First-principles data

When unstrained Mg2SiO4 (olivine) is measured, the refractive index is 1.651 (at 589 nm, mean index). With r2SCAN, we obtain for Mg2SiO4 in P-3m1 (-2.25% uniaxial strain along [1-100], other dimensions held) a strong-absorption onset (α = 10 μm⁻¹) of 7.007 eV, a reflectivity R(λ = 589 nm) of 5.982 %, a refractive index at 589 nm of 1.647, an imaginary refractive index (589 nm) of 0.000, a refractive index at 193 nm of 1.886 and an imaginary refractive index (193 nm) of 0.071.
Calculations on TiSn2S2Se4 in P3m1, #156 (at 3 gigapascals) with HSE06 yield a strong-absorption onset (α = 10 μm⁻¹) of 1.726 eV, a reflectivity R(λ = 589 nm) of 34.44 %, a refractive index at 589 nm of 3.651, an imaginary refractive index (589 nm) of 0.801, a refractive index at 193 nm of 2.289 and an imaginary refractive index (193 nm) of 2.066.
Calculations on POCl3 in Pmn21, #31 (at 4.5 gigapascals) with OFR2 yield a strong-absorption onset (α = 10 μm⁻¹) of 5.555 eV, a reflectivity R(λ = 589 nm) of 9.194 %, a refractive index at 589 nm of 1.870, an imaginary refractive index (589 nm) of 0.000, a refractive index at 193 nm of 2.289 and an imaginary refractive index (193 nm) of 0.490.
Calculations on LiYO2 in P4/nmm, #129 (using the LiBiO2 cell parameters) with MGGAC yield a strong-absorption onset (α = 10 μm⁻¹) of 5.701 eV, a reflectivity R(λ = 589 nm) of 9.296 %, a refractive index at 589 nm of 1.877, an imaginary refractive index (589 nm) of 0.000, a refractive index at 193 nm of 2.261 and an imaginary refractive index (193 nm) of 0.624.